Simulation summary

interstitial O near the interface of amorphous HfO2 on amorphous Al2O3, 0.9 Å into the amorphous HfO2 from interface 1, bonded to 1 Hf + 1 O at charge +2, bonded to 2 Al + 1 Hf at charge -2 by HSE06 hybrid DFT (remark: one site in one model; a metastable level; not converged with the cell's size; its depth differs with its charge; this method missed its lab check; includes rebonding) -> vertical charge transition level above the VBM of amorphous HfO<sub>2</sub> (charge -1 → -2) 3.41 eV, E<sub>relax</sub> after vertical transition (-1 → -2) 2.17 eV, mass-weighted displacement ΔQ between charge states -1 and -2 6.0 amu^½ Å